adsorbed MoF6 on β-Si3N4(0001) with surface densities of 6.0 nm⁻² OH and 6.0 nm⁻² NH, non-dissociative adsorption, θ = 0.67 nm⁻² by r²SCAN+rVV10 (remark: not checked against measurements; the surface is metastable, as it has a lower form; a bond of the surface opens) → E_ads (negative for stable adsorption) -0.64 eV
Zr(NEtMe)4 adsorbed on Si(100)-(2×1), with one H on each dimer atom, non-dissociative adsorption, θ = 0.42 nm⁻² by RPBE-D3//r²SCAN+rVV10 (remark: not checked against measurements) → E_ads (negative for stable adsorption) -0.64 eV
the reaction CoI2* → CoI* + I* on Co/Si-terminated CoSi(100) by RPBE//rev-vdW-DF2 → Ea from the adsorbed reactant 0.56 eV
am-InGaZnO4 with a surface OH concentration of 6.9 per nm², In atom (in C5H8InO3; bonded to 3 O, and to 2 O of the surface) of the adsorbed product of the step O-In(acac)2* + H2O → O-In(OH)(acac)* + Hacac (earlier: In(acac)3 binds at O-H and loses acac as Hacac), θ = 0.86 nm⁻² by HSE06 ΔSCF on r²SCAN+rVV10 geometries (remark: its lab check passed, but had no case like this; one small patch, and a learned potential made the glass; the surface is metastable, as it has a lower form; the product may have lower forms) → In 3d5/2 CLS relative to the substrate component 0.70 eV